DFT results

At the r2SCAN level, Ni$_\text{Zr}$ in lead zirconate titanate 50/50 (Pb$_2$ZrTiO$_6$) in R3m, no. 160 (remark: this charge state isn't settled) shows a distance from the Ni atom to its nearest neighbour, O (charge -4) of 1.82 Å and a displacement of the Ni atom from the lattice site (charge -4) of 1.21 Å.